clean Ge(001)-2×1, reaction AsH3(g) → AsH2* + H* (dissociative adsorption) at neighbouring atoms of two dimers in one row (bare Ge and bare Ge), 2.56 nm² cell / r²SCAN+rVV10 / transition-state interatomic distance of the As–Ge bond made in the reaction 2.46 Å / transition-state interatomic distance of the H–Ge bond made in the reaction 1.88 Å / TS bond length of the As–H bond that is cleaved 1.79 Å / lower bound on the TS imaginary frequency 790 cm^-1